Computed values

r2SCAN+rVV10 predicts that an O atom (bonded to C; the higher in binding energy of 2 such; one of 2 alike) of gaseous pentacarbonyliron (Fe(CO)5) (in the isolated-molecule limit) has a bond length O-C of 1.14 Å. DD-PBE0 gives H interstitial in amorphous In-Ga-Zn-O (In:Ga:Zn = 1:2:1) (remark: a learned potential made the glass; not checked against measurements; some of its traps are shallow in r2SCAN, and may ionise in a larger cell) a standard deviation over sites of the energy as a hydroxyl beside two trapped electrons less that as a hydride (charge -1) of 0.35 eV. transition-state theory on rev-vdW-DF2//r2SCAN+rVV10 predicts that MoF6 adsorbed on Ru(0001) surface covered by a quarter monolayer of oxygen on hcp sites in a (2×2) pattern (1.01 nm² periodic slab, gas held at 10 Pa) (remark: not checked against measurements) has a log10 of the equilibrium fractional coverage by the intact molecule, ignoring reactions (250 °C) of -7.1. r2SCAN-D4/SMD//B3LYP-D4 predicts that the aqueous cleavage of the Si-Ge bond of Si(OSiH3)(GeH3)2-GeH3 (a cluster model of SiGe under its native oxide) by HF (explicit solvation by 3 further H2O, 1 mol dm⁻³ etchant, by an associative mechanism) (remark: this method missed its lab check; ωB97M-V's barriers for Ge and SiGe are far above those from measured etch rates) has a Gibbs energy barrier at 25 °C (largest rise from the reactants or any minimum reached first) of 80.7 kJ/mol and a log10 of the Eyring rate per bond in s⁻¹ (25 °C, 1 mol/L of etchant) of -1.3. transition-state theory on rev-vdW-DF2//r2SCAN+rVV10 predicts that the reaction C6H13S* + H* → HexSH at a full inhibitor layer of hexanethiol (bound by HexSH + OH* → C6H13S* + H2O; 4.5 per nm²) on a-Al2O3 (7.2 OH/nm²) (in-plane cell area 1.11 nm²) (remark: r2SCAN+rVV10 missed its lab check on layers' densities and losses; one patch of a glass that a learned potential made; the slab has a lower form) has a Arrhenius activation energy of the forward reaction (250 °C) of 0.97 eV, a log10 of the rate constant of the forward reaction in s⁻¹ (250 °C) of 4.0, a log10 of the reverse rate constant in s⁻¹ (250 °C) of 6.3, a Arrhenius activation energy of desorption of the gaseous product (250 °C) of 1.38 eV and a log10 of the rate constant of desorption of the gaseous product in s⁻¹ (250 °C) of 6.0. HSE06 on r2SCAN geometries gives an O atom (of a hydroxyl; neighbours Zn at 1.96 Å (which has 4 O), Zn at 2.01 Å (4 O), In at 2.36 Å (5 O); H at 0.980 Å; 0.98 Å from the defect) at interstitial H (charge +1; as a hydroxyl; nearest metals Zn at 2.3 Å, Zn at 2.4 Å, Zn at 2.5 Å, Zn at 2.6 Å and In at 2.7 Å) in amorphous indium gallium zinc oxide with an atomic ratio of In:Ga:Zn = 1:1:4 (remark: such values missed their lab check; a learned potential made the glass) a quadrupole coupling C_Q of ¹⁷O of -5.19 MHz and a field-gradient asymmetry η of 0.14. HSE predicts that Cr substituting for B in free-standing single-layer h-BN (remark: such sites, shapes and spins missed their lab check) has a net spin moment (charge -1) of 4 μB, a distance from the Cr atom to its nearest neighbour, N (charge -1) of 1.89 Å and a Bader charge of the Cr atom (charge -1) of 1.21 e. ωB97X-D3(BJ) gives gaseous MoCl2Br⁺ (triplet, cation of: bromodichloromolybdenum) a Mo-Cl distance (center to ligand) of 2.151 Å, a Mo-Br distance of 2.303 Å, a Br-Mo-Cl angle of 115 degrees and a Cl-Mo-Cl angle of 131 degrees.